{"compound": "cubic TiN", "space_group": "Fm-3m", "system": "B at a vacancy trap on the Ti sublattice", "method": "RPBE on rescaled r2SCAN geometries", "remark": "not checked against measurements", "log10 of the vacancies per host atom needed to trap half of the B (100 °C)": -47.9, "log10 of the vacancies per host atom needed to trap half of the B (400 °C)": -26.7, "log10 of the vacancies per host atom needed to trap half of the B (800 °C)": -16.8}
{"compound": "cubic ScAl3", "space_group": "Pm-3m", "system": "B at a vacancy trap on the Sc sublattice", "method": "r²SCAN", "remark": "not checked against measurements; a site further from the vacancy may bind it more", "log10 of the vacancies per host atom needed to trap half of the B (100 °C)": -1.5, "log10 of the vacancies per host atom needed to trap half of the B (400 °C)": -1.4, "log10 of the vacancies per host atom needed to trap half of the B (800 °C)": -1.3}
{"compound": "hexagonal Co", "space_group": "P63/mmc", "system": "B–vacancy complex, FM", "method": "RPBE", "remark": "not checked against measurements", "log10 of the vacancies per host atom needed to trap half of the B (100 °C)": -21.2, "log10 of the vacancies per host atom needed to trap half of the B (400 °C)": -12.6, "log10 of the vacancies per host atom needed to trap half of the B (800 °C)": -8.7}
{"compound": "cubic AlNi3", "space_group": "Pm-3m", "system": "B at a vacancy trap on the Ni sublattice", "method": "r²SCAN", "remark": "not checked against measurements; run without spin, though r2SCAN would give the crystal moments", "log10 of the vacancies per host atom needed to trap half of the B (100 °C)": -7.4, "log10 of the vacancies per host atom needed to trap half of the B (400 °C)": -4.6, "log10 of the vacancies per host atom needed to trap half of the B (800 °C)": -3.4}
{"compound": "WSi2", "space_group": "I4/mmm", "system": "B trapped at a vacancy of Si", "method": "PBEsol on rescaled r2SCAN geometries", "remark": "not checked against measurements", "log10 of the vacancies per host atom needed to trap half of the B (100 °C)": -47.9, "log10 of the vacancies per host atom needed to trap half of the B (400 °C)": -27.0, "log10 of the vacancies per host atom needed to trap half of the B (800 °C)": -17.3}
{"compound": "TiC", "space_group": "Fm-3m", "system": "B trapped at a vacancy of Ti", "method": "r²SCAN", "remark": "not checked against measurements; the lone vacancy reconstructs, with host C displaced off the lattice sites", "log10 of the vacancies per host atom needed to trap half of the B (100 °C)": -42.3, "log10 of the vacancies per host atom needed to trap half of the B (400 °C)": -23.8, "log10 of the vacancies per host atom needed to trap half of the B (800 °C)": -15.2}
{"compound": "RuAl", "space_group": "Pm-3m", "system": "B trapped at a vacancy of Ru", "method": "PBEsol on rescaled r2SCAN geometries", "remark": "not checked against measurements", "log10 of the vacancies per host atom needed to trap half of the B (100 °C)": -14.6, "log10 of the vacancies per host atom needed to trap half of the B (400 °C)": -9.0, "log10 of the vacancies per host atom needed to trap half of the B (800 °C)": -6.4}
{"compound": "orthorhombic TiSi", "space_group": "Pnma", "system": "B at a vacancy trap on the Ti sublattice", "method": "r2SCAN+rVV10 on rescaled r2SCAN geometries", "remark": "not checked against measurements", "log10 of the vacancies per host atom needed to trap half of the B (100 °C)": -16.9, "log10 of the vacancies per host atom needed to trap half of the B (400 °C)": -9.6, "log10 of the vacancies per host atom needed to trap half of the B (800 °C)": -6.2}
{"compound": "cubic Pt", "space_group": "Fm-3m", "system": "B–vacancy complex", "method": "r²SCAN", "remark": "not checked against measurements; run without spin, though r2SCAN would give the crystal moments", "log10 of the vacancies per host atom needed to trap half of the B (100 °C)": -3.7, "log10 of the vacancies per host atom needed to trap half of the B (400 °C)": -2.4, "log10 of the vacancies per host atom needed to trap half of the B (800 °C)": -1.9}
{"compound": "tetragonal AlTi", "space_group": "P4/mmm", "system": "B at a vacancy trap on the Ti sublattice", "method": "RPBE on rescaled r2SCAN geometries", "remark": "not checked against measurements; run without spin, though r2SCAN would give the crystal moments; it has a very soft mode at the vacancy, so its vibrations are rough", "log10 of the vacancies per host atom needed to trap half of the B (100 °C)": -4.0, "log10 of the vacancies per host atom needed to trap half of the B (400 °C)": -3.0, "log10 of the vacancies per host atom needed to trap half of the B (800 °C)": -2.6}
{"compound": "tetragonal Al2Cu", "space_group": "I4/mcm", "system": "B at a vacancy trap on the Cu sublattice", "method": "PBEsol on rescaled r2SCAN geometries", "remark": "not checked against measurements", "log10 of the vacancies per host atom needed to trap half of the B (100 °C)": -10.6, "log10 of the vacancies per host atom needed to trap half of the B (400 °C)": -6.1, "log10 of the vacancies per host atom needed to trap half of the B (800 °C)": -4.1}
{"compound": "RhSi", "space_group": "Pnma", "system": "B trapped at a vacancy of Si", "method": "r2SCAN+rVV10 on rescaled r2SCAN geometries", "remark": "not checked against measurements", "log10 of the vacancies per host atom needed to trap half of the B (100 °C)": -35.7, "log10 of the vacancies per host atom needed to trap half of the B (400 °C)": -20.2, "log10 of the vacancies per host atom needed to trap half of the B (800 °C)": -12.9}